Crystal	Symmetry	Case	Theory	Remark	E_f [eV atom⁻¹]	experimental value
monoclinic YSc3In2N6	Cm	-	MACE-MPA-0 (machine-learned potential)	-	-1.15	-
rhombohedral AgCuNiSn	R3m	-	r2SCAN	-	0.10	-
WMoS4	P-6m2	-	LDA	-	-1.23	-
MoTiSe3Te	-	sheet	PBEsol	-	-0.67	-
trigonal Ga2AlN3	P3m1	P3m1-ordered, unlike-pair fraction 33%	r²SCAN+D3(BJ)	doubtful: it includes the strain energy of another functional's geometry	-1.05	-
SrZrO3	P4mm	-	PW91	doubtful: it includes the strain energy of another functional's geometry	-3.28	SrZrO3 (Pnma): formation enthalpy -1767.3 kJ/mol, or -3.6634 eV/atom (298 K)
trigonal ordered K1.5Na0.5TeO4	P-3m1	-	PBEsol	-	-1.40	-
tetragonal W6PtPd	P4/mmm	-	PET-OMat-S (machine-learned potential)	-	0.10	-
B6N5As	R32	-	LDA	doubtful: it includes the strain energy of another functional's geometry	-1.04	-
orthorhombic ordered Sn0.75Si0.25C	Amm2	Ima2 atomic arrangement	MACE-MPA-0 (machine-learned potential)	-	0.53	-
orthorhombic In2GaPSb2	Imm2	-	PBE	-	-0.13	-
monoclinic ordered Ta0.5Nb0.5Sb	Pc	-	PET-OMAD-S (machine-learned potential)	-	-0.13	-